Computed values

* BaTiO₃ (P3m1, No. 156): r2SCAN meta-GGA hole mass (harmonic mean over directions) 3.435 m_e
* HfS₃ (P2₁/m, No. 11), +3% strain along the [100] axis, no transverse cell relaxation: r2SCAN+D3(BJ) hole mass (harmonic mean over directions) 0.810 m_e, energy relative to the unstrained cell 5.805 meV/atom, uniaxial stress, positive in tension 3.027 GPa
* Ag3Pd5 (Imm2): r2SCAN+D3(BJ) density of states within about 0.2 eV of the Fermi level 0.803 states/eV per atom
* Ca₂AgBiSe₄ (P2/m, No. 10): PET-MAD-S 1.6 (machine-learned potential) lowest optical phonon at the zone centre (negative if imaginary) 39.01 cm⁻¹
* wurtzite-stannite Ag₂HgGeS₄: r2SCAN meta-GGA formation energy -0.30 eV/atom
* TiNi₂ (Fd3̄m, No. 227): MACE-MPA-0 (machine-learned potential) formation energy -0.35 eV/atom
* C₁₂H₂₄MnN₆O₂S₄ (P2₁/c, No. 14), P = 2 GPa: r2SCAN+D3(BJ) net magnetic moment 0.10 μB/atom
* CsKCa2Sb2 (P4mm): LDA+SOC bulk modulus 22 GPa